a slab model of the tetragonal ZrO<sub>2</sub> (100) surface (P42/nmc, free-standing, 4 cation layers) (clean slab, indexed to a 3.6 × 3.6 × 5.2 Å bulk cell) was studied in HSE06 on r²SCAN+rVV10 geometries (remark: not checked against measurements; the film left that phase as it relaxed, and what it became depends on the search; the k-mesh can miss a band edge), where its ionisation energy (mean of both faces) equals 6.83 eV, its electron affinity (mean of both faces) equals 1.76 eV and its calculated band gap (counting any surface states) equals 5.1 eV. Within HSE06 on r²SCAN+rVV10 geometries, an M-phase (P21/c) HfO<sub>2</sub> (001) film with 6 layers of metal ions and vacuum on both sides (pristine surfaces, ε<sub>biaxial</sub> = -1.5%) (remark: not checked against measurements; the k-mesh can miss a band edge) is found to have an ionisation energy (mean of both faces) of 8.28 eV, an electron affinity (mean of both faces) of 2.94 eV and a calculated band gap (counting any surface states) of 5.3 eV. Within one-shot HSE06 on r²SCAN+rVV10 orbitals and geometries, an unsupported (001) nanosheet comprising 2 cationic layers of orthorhombic Pca21-Hf<sub>0.5</sub>Zr<sub>0.5</sub>O<sub>2</sub> (polar axis along c, alternating Hf and Zr planes, 1 OH⁻ adsorbed on the positive surface and 1 H⁺ on the negative surface per 26 Å² cell) (remark: not checked against measurements; it may have no barrier to the lower form; sensitive to the arrangement of H; only metastable; the k-mesh can miss a band edge) is found to have an ionisation energy (polarization's positive face) of 7.55 eV, an ionisation energy (polarization's negative face) of 7.16 eV, an electron affinity (polarization's positive face) of 2.31 eV, an electron affinity (polarization's negative face) of 1.93 eV and a calculated band gap (counting any surface states) of 5.2 eV. an unsupported (100) nanosheet of 5 cation layers taken from the Pbcn polymorph of TiO<sub>2</sub> (isostructural with α-PbO<sub>2</sub>) (clean slab, indexed to a 4.5 × 5.5 × 4.9 Å bulk cell) was studied in r²SCAN+rVV10 (remark: the same calculation in HSE06 missed its lab check; the k-mesh can miss a band edge), where its ionisation energy (from the bulk band edge, mean of both faces) equals 8.20 eV.